Calculated properties

1. amorphous InGaZnO4 quenched at 270 K/ps, In atom (bonded to 5 O at 2.04 to 2.25 Å), defect-free, melt-quenched sample 3: r²SCAN with semicore states (remark: such values missed their lab check, which had only other elements; a learned potential made the glass) C_Q (e²qQ/h) of ¹¹⁵In -227 MHz